First-principles data

* (0001) hexagonal MoPb₂ surface [No. 180], 5.0 Å thick film: SevenNet-l3i5 (machine-learned potential) surface energy -0.06 J/m2
* Fe4Co [R-3m], (0001) surface, 12.3 Å film: PBE surface energy 2.80 J/m2